First-principles data

Compound & Symmetry & Functional & States at the Fermi level [per eV per atom] \\
\hline
Sr-Mg-Pt compound Sr₂MgPt & Cmcm & r²SCAN & 0.67 \\
BaMgPd & Cmcm & r²SCAN+rVV10 & 0.59 \\
Fr₂TlCuBr₆ (francium thallium copper bromide) & Fm-3m & r²SCAN+rVV10 & 0.30 \\
Zr-Ir-Al compound Zr₂Ir₂Al & Immm & r²SCAN & 0.69 \\
rhombohedral B₁₃N₂ & - & r²SCAN & 0.025 \\
Ca₅Au₄Ge (calcium gold germanide) & P4/mmm & r²SCAN & 0.56 \\
Ti₃NiPd₃As₄ (titanium nickel palladium arsenide) & Pm & r²SCAN & 0.18 \\
Zr-Au-Al compound Zr₆AuAl & P4/mmm & r²SCAN & 0.81 \\
CaYPd₅P₂ (calcium yttrium palladium phosphide) & P4/mmm & r²SCAN & 0.19 \\
Ti-W-Ru compound Ti₂WRu & P4/mmm & r²SCAN & 0.72 \\
DyAgSi (dysprosium silver silicide) & P-62m & r²SCAN & 0.13 \\
Y₄C₂TeS & P-6m2 & r²SCAN & 0.13 \\
TiMoFe4 & F-43m & r²SCAN & 1.00 \\
Hf₃Te₄ (hafnium telluride) & P6₃/m & r²SCAN+rVV10 & 0.33 \\
PuOs₄P₁₂ (plutonium osmium phosphide) & Im-3 & r²SCAN & 0.15 \\
Pd₂Sn₈Sb (palladium tin antimonide) & P1 & r²SCAN & 0.36 \\
Ca₅Ge₄ (calcium germanide) & C2/m & r²SCAN & 0.27 \\
La₂NiCu₃As₄ (lanthanum nickel copper arsenide) & P-4m2 & r²SCAN & 0.28 \\
Ca₆Ag₁₆N (calcium silver nitride) & Im-3m & r²SCAN & 0.30 \\
Ta-V-Sn compound Ta₃V₈Sn & P3m1 & r²SCAN & 0.87 \\
alpha-Sc & - & r²SCAN & 0.84 \\
CsRb₂HfBr₈ (cesium rubidium hafnium bromide) & P2/m & r²SCAN+rVV10 & 0.047 \\
Y3Cu4Ag2 & C2/m & r²SCAN & 0.59 \\
U-Co-Sn compound UCo₄Sn & F-43m & r²SCAN & 1.23 \\